Simulation summary

TaVSi$_{2}$As$_{2}$ [P4mm], +3.6% biaxial strain in the (110) plane; HSE06; computed band gap 0.00 eV
YPdAu$_{4}$ [Cmcm]; HISS; computed band gap 0.00 eV